r2SCAN gives SmBi2O4Cl (space group P4/mmm) (at 300 K) a median mean free path of heat-carrying phonons of 28 nm, a median group velocity of heat-carrying phonons of 2.2 km/s and a τ<sub>median</sub> of heat-conducting phonons of 14 ps. r2SCAN gives DyNbO<sub>4</sub> (space group C2/c, monoclinic) (absolute temperature 300 K) a median mean free path of heat-carrying phonons of 21 nm, a median group velocity of heat-carrying phonons of 2.9 km/s and a τ<sub>median</sub> of heat-conducting phonons of 5.7 ps.